Computed values

Formula; Space group; Case; Method; Remark; Result
YScO3; P63/mmc, #194; uniaxial [1-100] strain of +1.6%; GLLB-SC; doubtful; harmonic mean of the directional hole effective masses 1.748 mₑ
KBi2TaO6; P4mm, #99; -; HSEsol; -; calculated band gap 2.7 eV